{"formula": "CGa2Hf6", "sg": "#123", "xc": "AM05", "electronic density of states near the Fermi level (within about 0.2 eV) [states/eV per atom]": 0.756}
{"formula": "Co4RhTi3", "sg": "#166", "xc": "rMS-RPBEl", "electronic density of states near the Fermi level (within about 0.2 eV) [states/eV per atom]": 0.748}
{"formula": "Hg2Mg2S3Te", "sg": "#99", "case": "at the lattice parameters of Hg2Cd2S3Te", "xc": "GGA-PBEsol", "electronic density of states near the Fermi level (within about 0.2 eV) [states/eV per atom]": 0.188}
{"formula": "CrSn2", "sg": "#180", "case": "under biaxial strain of -1.5% in the (0001) plane", "xc": "r2SCAN+SOC", "electronic density of states near the Fermi level (within about 0.2 eV) [states/eV per atom]": 0.578, "largest local magnetic moment (spin contribution) [Bohr magnetons]": 3.364, "magnitude of the largest atomic orbital magnetic moment [Bohr magnetons]": 0.017}